Calculated properties

CuGdOSe (P4/nmm, tetragonal) | r2SCAN + spin-orbit coupling | magnetic anisotropy constant -0.33 MJ/m³ | magnetic anisotropy energy -0.14 meV per magnetic atom
NbFeCoIr (Pmmm) | r2SCAN + spin-orbit coupling | magnetic anisotropy constant 0.48 MJ/m³ | magnetic anisotropy energy 0.081 meV per magnetic atom | magnetic anisotropy field 2.0 T | magnetic hardness parameter 1.30 | bound on the energy product 72 kJ/m³
Fe2WV3 (P4/mmm, tetragonal) | r2SCAN + spin-orbit coupling | magnetic anisotropy constant -0.33 MJ/m³ | magnetic anisotropy energy -0.033 meV per magnetic atom
VTiS2 (Pmma, orthorhombic) | r2SCAN + spin-orbit coupling | magnetic anisotropy constant 0.17 MJ/m³ | magnetic anisotropy energy 0.033 meV per magnetic atom
Al2CoFe (I4/mmm, tetragonal) | r2SCAN + spin-orbit coupling | magnetic anisotropy constant -0.19 MJ/m³ | magnetic anisotropy energy -0.028 meV per magnetic atom
K2FeF6 (C2/m) | r2SCAN + spin-orbit coupling | magnetic anisotropy constant 1.24 MJ/m³ | magnetic anisotropy energy 0.98 meV per magnetic atom | magnetic anisotropy field 8.4 T | magnetic hardness parameter 3.39 | bound on the energy product 27 kJ/m³
Cu2Ni5Co2 (C2/m, monoclinic) | r2SCAN + spin-orbit coupling | magnetic anisotropy constant 0.63 MJ/m³ | magnetic anisotropy energy 0.054 meV per magnetic atom | magnetic anisotropy field 1.9 T | magnetic hardness parameter 1.07 | bound on the energy product 136 kJ/m³
GdB3O6 (C2/c) | r2SCAN + spin-orbit coupling | magnetic anisotropy constant 0.095 MJ/m³ | magnetic anisotropy energy 0.058 meV per magnetic atom
Ni6CoNb (C2/m, monoclinic) | r2SCAN + spin-orbit coupling | magnetic anisotropy constant 0.26 MJ/m³ | magnetic anisotropy energy 0.049 meV per magnetic atom | magnetic anisotropy field 1.3 T | magnetic hardness parameter 1.13 | bound on the energy product 50 kJ/m³
Fe4CrTi5 (P4/mmm, tetragonal) | r2SCAN + spin-orbit coupling | magnetic anisotropy constant -0.029 MJ/m³ | magnetic anisotropy energy -0.023 meV per magnetic atom
GaCo2La2 (Immm, orthorhombic) | r2SCAN + spin-orbit coupling | magnetic anisotropy constant 0.36 MJ/m³ | magnetic anisotropy energy 0.12 meV per magnetic atom
Ir3Fe (I4/mmm, tetragonal) | r2SCAN + spin-orbit coupling | magnetic anisotropy constant -11.9 MJ/m³
Fe3AsN (I4/mcm) | r2SCAN + spin-orbit coupling | magnetic anisotropy constant -0.48 MJ/m³ | magnetic anisotropy energy -0.059 meV per magnetic atom
Os2CaBa3O9 (P-3m1, trigonal) | r2SCAN + spin-orbit coupling | magnetic anisotropy constant 3.16 MJ/m³ | magnetic anisotropy energy 2.1 meV per magnetic atom
IrRh2Ni (C2/m, monoclinic) | r2SCAN + spin-orbit coupling | magnetic anisotropy constant 2.23 MJ/m³ | magnetic anisotropy energy 0.73 meV per magnetic atom
Nb2MnFe3 (P63/mmc) | r2SCAN + spin-orbit coupling | magnetic anisotropy constant -1.22 MJ/m³ | magnetic anisotropy energy -0.16 meV per magnetic atom
Pd5Rh4Fe4 (I4/m, tetragonal) | r2SCAN + spin-orbit coupling | magnetic anisotropy constant 0.18 MJ/m³ | magnetic anisotropy energy 0.050 meV per magnetic atom | magnetic anisotropy field 0.37 T | magnetic hardness parameter 0.39 | bound on the energy product 248 kJ/m³
Ca3EuI8 (R-3m) | r2SCAN + spin-orbit coupling | magnetic anisotropy constant 0.052 MJ/m³ | magnetic anisotropy energy 0.16 meV per magnetic atom
Rh2CoTa (P4/mmm, tetragonal) | r2SCAN + spin-orbit coupling | magnetic anisotropy constant -1.86 MJ/m³ | magnetic anisotropy energy -0.64 meV per magnetic atom
Ca2CrF8 (P-1) | r2SCAN + spin-orbit coupling | magnetic anisotropy constant 0.14 MJ/m³ | magnetic anisotropy energy 0.13 meV per magnetic atom
GaCo8Fe4Ge3 (R-3m, rhombohedral) | r2SCAN + spin-orbit coupling | magnetic anisotropy constant -0.013 MJ/m³ | magnetic anisotropy energy -0.0012 meV per magnetic atom
MnCr3 (P4/mmm, tetragonal) | r2SCAN + spin-orbit coupling | magnetic anisotropy constant 0.074 MJ/m³ | magnetic anisotropy energy 0.0063 meV per magnetic atom
SnPd6V (P4/mmm, tetragonal) | r2SCAN + spin-orbit coupling | magnetic anisotropy constant -0.22 MJ/m³ | magnetic anisotropy energy -0.17 meV per magnetic atom
Ga2CuCr (P4/mmm, tetragonal) | r2SCAN + spin-orbit coupling | magnetic anisotropy constant 0.084 MJ/m³ | magnetic anisotropy energy 0.029 meV per magnetic atom
ordered MnCoNiIn0.5Al0.5 (P-4m2, tetragonal) | r2SCAN + spin-orbit coupling | magnetic anisotropy constant -0.016 MJ/m³ | magnetic anisotropy energy -0.0017 meV per magnetic atom
CrCeCsO4 (Imma, orthorhombic) | r2SCAN + spin-orbit coupling | magnetic anisotropy constant 0.017 MJ/m³ | magnetic anisotropy energy 0.012 meV per magnetic atom
CrLi3H2O2 (Cmmm, orthorhombic) | r2SCAN + spin-orbit coupling | magnetic anisotropy constant 0.060 MJ/m³ | magnetic anisotropy energy 0.024 meV per magnetic atom
Co12Ge4C (P4/mmm, tetragonal) | r2SCAN + spin-orbit coupling | magnetic anisotropy constant -0.53 MJ/m³ | magnetic anisotropy energy -0.053 meV per magnetic atom
Pt2RhMn (Cmmm, orthorhombic) | r2SCAN + spin-orbit coupling | magnetic anisotropy constant 2.24 MJ/m³ | magnetic anisotropy energy 0.82 meV per magnetic atom
Pt2Co3Nb2 (C2/m, monoclinic) | r2SCAN + spin-orbit coupling | magnetic anisotropy constant 0.55 MJ/m³ | magnetic anisotropy energy 0.11 meV per magnetic atom | magnetic anisotropy field 4.1 T | magnetic hardness parameter 2.47 | bound on the energy product 22 kJ/m³
FeZr2Mg (P4/mmm, tetragonal) | r2SCAN + spin-orbit coupling | magnetic anisotropy constant 0.13 MJ/m³ | magnetic anisotropy energy 0.062 meV per magnetic atom
Zn3Fe2Se6O18 (P21/c, monoclinic) | r2SCAN + spin-orbit coupling | magnetic anisotropy constant 0.082 MJ/m³ | magnetic anisotropy energy 0.10 meV per magnetic atom